Simulation summary

At the DFT (r2SCAN) level, Mo substituting for Si at the coincidence interface of tetragonal MoSi2(110) with Ta-terminated WC-type TaN(0001) (substituting for Si 1.0 Å from the interface plane, one antisite atom per 0.71 nm², matched at 4:9 surface cells, rotated by 0.1°, TaN strained by 2.8% and 2.5%) (remark: not checked against measurements; an idealized interface, with no sites tried inside the TaN) shows an energy of the segregated solute minus that of the solute on a substitutional site in bulk MoSi2 of -2.86 eV. At the RPBE level, Ag substituting for Si at the (112)[1-10] symmetric tilt grain boundary in C11b MoSi2 (one solute atom per 0.82 nm²) (remark: not checked against measurements; the solute relaxes over 1 Å off that site) shows a lowest segregation energy, referenced to a substitutional site in bulk MoSi2 (negative values favour segregation) of -0.87 eV. According to DFT (r2SCAN), Cl substituting for Mo at the coincidence interface of tetragonal MoSi2(110) with Ti(0001) (substituting for Mo 0.2 Å from the interface plane, one solute atom per 0.71 nm², matched at 4:9 surface cells, rotated by 0.1°, Ti strained by 2.8% and 2.5%) (remark: not checked against measurements; an idealized interface, with no sites tried inside the Ti; the solute relaxes over 1 Å off that site) has an energy of the segregated solute minus that of the solute on a substitutional site in bulk MoSi2 of -3.53 eV. At the RPBE level, S substituting for Si at the coincidence interface of tetragonal MoSi2(110) with β-Si3N4(0001) (one solute atom per 0.53 nm², matched at 3:1 surface cells, rotated by 29.9°, Si3N4 strained by 3.1% and 2.8%) (remark: not checked against measurements; an idealized interface, with no sites tried inside the Si3N4) shows a lowest segregation energy, referenced to a substitutional site in bulk MoSi2 (negative values favour segregation) of -1.98 eV. According to DFT (r2SCAN), S substituting for Mo at the coincidence interface of tetragonal MoSi2(110) with Ti-terminated TiN(111) (one solute atom per 0.71 nm², matched at 4:9 surface cells, rotated by 0.1°, TiN strained by 0.9% and 0.6%) (remark: not checked against measurements; an idealized interface, with no sites tried inside the TiN) has a lowest segregation energy, referenced to a substitutional site in bulk MoSi2 (negative values favour segregation) of -3.52 eV. According to DFT (r2SCAN), Si substituting for Mo at the metastable form of the coincidence interface of tetragonal MoSi2(110) with O-terminated α-quartz SiO2(0001) (one antisite atom per 1.59 nm², matched at 9:7 surface cells, rotated by 19°, SiO2 strained by 4.4% and 4%) (remark: not checked against measurements; an idealized interface, with no sites tried inside the SiO2; the partner has distorted; the clean interface may be only metastable; the host has moments that may be an artifact) has a lowest segregation energy, referenced to a substitutional site in bulk MoSi2 (negative values favour segregation) of -7.12 eV. At the DFT (PBEsol) level, S substituting for Si at the coincidence interface of tetragonal MoSi2(110) with Si-terminated 3C-SiC(111) (one solute atom per 0.71 nm², matched at 4:9 surface cells, rotated by 0.1°, SiC strained by -2% and -2.3%) (remark: not checked against measurements; an idealized interface, with no sites tried inside the SiC) shows a lowest segregation energy, referenced to a substitutional site in bulk MoSi2 (negative values favour segregation) of -1.84 eV. At the DFT (r2SCAN) level, S substituting for Si at the coincidence interface of tetragonal MoSi2(110) with Ru(0001) (substituting for Si 1.3 Å from the interface plane, one solute atom per 1.24 nm², matched at 7:19 surface cells, rotated by 4.2°, Ru strained by 1.6% and 1.3%) (remark: not checked against measurements; an idealized interface, with no sites tried inside the Ru) shows an energy of the segregated solute minus that of the solute on a substitutional site in bulk MoSi2 of -1.36 eV. According to DFT (r2SCAN), S substituting for Si at the coincidence interface of tetragonal MoSi2(110) with N-terminated wurtzite AlN(000-1) (substituting on the most open Si site, one solute atom per 0.71 nm², matched at 4:9 surface cells, rotated by 0.1°, AlN strained by -2.8% and -3.1%) (remark: not checked against measurements; an idealized interface, with no sites tried inside the AlN) has an energy of the segregated solute minus that of the solute on a substitutional site in bulk MoSi2 of -1.42 eV.